Computed values

## In2GaF6 (space group C2/m)
r2SCAN results
CIELAB lightness: 67
redness (a*): -7
CIELAB yellow-blue coordinate b*: 16
CIELAB chroma C*: 17

## Pd7ZnP2 (space group I4/mmm)
r2SCAN results
CIELAB lightness: 79
redness (a*): 3
CIELAB yellow-blue coordinate b*: 5
CIELAB chroma C*: 6

## TiMn2Al5 (space group I4/mmm)
r2SCAN results
CIELAB lightness: 79
redness (a*): -1
CIELAB yellow-blue coordinate b*: 3
CIELAB chroma C*: 3

## Y2Pd3Ga5 (space group Ibam)
r2SCAN results
CIELAB lightness: 75
redness (a*): 4
CIELAB yellow-blue coordinate b*: 6
CIELAB chroma C*: 7

## NbWMoCr (space group F-43m)
r2SCAN results
CIELAB lightness: 80
redness (a*): 0.00
CIELAB yellow-blue coordinate b*: -3
CIELAB chroma C*: 3

## In5Ga2Sn5 (space group C2/m)
r2SCAN results
CIELAB lightness: 95
redness (a*): 0.00
CIELAB yellow-blue coordinate b*: 0.00
CIELAB chroma C*: 0.00

## La2Pd3AuZn4 (space group P-4m2)
r2SCAN results
CIELAB lightness: 81
redness (a*): -5
CIELAB yellow-blue coordinate b*: 9
CIELAB chroma C*: 10

## LaAl2 (lanthanum dialuminide) (space group Imma)
r2SCAN results
CIELAB lightness: 81
redness (a*): -2
CIELAB yellow-blue coordinate b*: -1
CIELAB chroma C*: 2

## Li2AuGe (space group F-43m)
r2SCAN results
CIELAB lightness: 76
redness (a*): 23
CIELAB yellow-blue coordinate b*: 44
CIELAB chroma C*: 50

## FeRh4Zn2Sn (space group P4/mmm)
r2SCAN results
CIELAB lightness: 79
redness (a*): 1
CIELAB yellow-blue coordinate b*: -3
CIELAB chroma C*: 3

## Sr3Mg2Au3In (space group Amm2)
r2SCAN results
CIELAB lightness: 82
redness (a*): 1
CIELAB yellow-blue coordinate b*: 4
CIELAB chroma C*: 4

## MnCrS4 (space group P2/m)
r2SCAN+rVV10 results
CIELAB lightness: 66
redness (a*): 0.00
CIELAB yellow-blue coordinate b*: -3
CIELAB chroma C*: 3

## Na2Au2Si (space group C2/c)
r2SCAN results
CIELAB lightness: 77
redness (a*): 1
CIELAB yellow-blue coordinate b*: -2
CIELAB chroma C*: 2

## Ag4Te3S8 (space group R-3m)
r2SCAN results
CIELAB lightness: 72
redness (a*): 2
CIELAB yellow-blue coordinate b*: -5
CIELAB chroma C*: 5

## YRu2GeP (space group I4mm)
r2SCAN results
CIELAB lightness: 72
redness (a*): 0.00
CIELAB yellow-blue coordinate b*: 6
CIELAB chroma C*: 6

## Pt2Ga (space group P63/mmc)
r2SCAN results
CIELAB lightness: 80
redness (a*): 0.00
CIELAB yellow-blue coordinate b*: 7
CIELAB chroma C*: 7

## SrNi2P (space group R-3m)
r2SCAN results
CIELAB lightness: 72
redness (a*): 6
CIELAB yellow-blue coordinate b*: 1
CIELAB chroma C*: 6

## La3Pd4Ag2 (space group C2/m)
r2SCAN results
CIELAB lightness: 73
redness (a*): 2
CIELAB yellow-blue coordinate b*: 0.00
CIELAB chroma C*: 2

## La2Pd3AuSi4 (space group P-4m2)
r2SCAN results
CIELAB lightness: 74
redness (a*): 2
CIELAB yellow-blue coordinate b*: 2
CIELAB chroma C*: 3

## Ba5Ga5Sn (space group P-6m2)
r2SCAN results
CIELAB lightness: 76
redness (a*): 1
CIELAB yellow-blue coordinate b*: 2
CIELAB chroma C*: 3

## Cu2SeF (space group C2/m)
r2SCAN results
CIELAB lightness: 55
redness (a*): 12
CIELAB yellow-blue coordinate b*: 21
CIELAB chroma C*: 24

## ZrTiSn (space group P4/nmm)
r2SCAN results
CIELAB lightness: 76
redness (a*): 2
CIELAB yellow-blue coordinate b*: -1
CIELAB chroma C*: 3

## TmZrSb (space group I4/mmm)
r2SCAN results
CIELAB lightness: 71
redness (a*): 0.00
CIELAB yellow-blue coordinate b*: 0.00
CIELAB chroma C*: 0.00

## NiSn4 (space group Ccce)
r2SCAN results
CIELAB lightness: 88
redness (a*): 2
CIELAB yellow-blue coordinate b*: 0.00
CIELAB chroma C*: 2

## Y3SeS2 (space group P-3m1)
r2SCAN results
CIELAB lightness: 87
redness (a*): -3
CIELAB yellow-blue coordinate b*: 34
CIELAB chroma C*: 34

## Mg2SnBi (space group P1)
r2SCAN+rVV10 results
CIELAB lightness: 78
redness (a*): 1
CIELAB yellow-blue coordinate b*: -3
CIELAB chroma C*: 4

## Ni4AlSi (space group C2/m)
r2SCAN results
CIELAB lightness: 76
redness (a*): 2
CIELAB yellow-blue coordinate b*: 11
CIELAB chroma C*: 11

## Sc2Rh6P (space group Fm-3m)
r2SCAN results
CIELAB lightness: 82
redness (a*): -2
CIELAB yellow-blue coordinate b*: 8
CIELAB chroma C*: 8

## Sc5Ir2Ga5 (space group Immm)
r2SCAN results
CIELAB lightness: 76
redness (a*): 0.00
CIELAB yellow-blue coordinate b*: 1
CIELAB chroma C*: 1

## HfZr2Pd2 (space group P4/mbm)
r2SCAN results
CIELAB lightness: 80
redness (a*): -1
CIELAB yellow-blue coordinate b*: 8
CIELAB chroma C*: 9

## Hf2GaN (space group P63/mmc)
r2SCAN results
CIELAB lightness: 77
redness (a*): -1
CIELAB yellow-blue coordinate b*: -4
CIELAB chroma C*: 4

## AuSn (space group Fm-3m)
r2SCAN results
CIELAB lightness: 93
redness (a*): -3
CIELAB yellow-blue coordinate b*: -2
CIELAB chroma C*: 3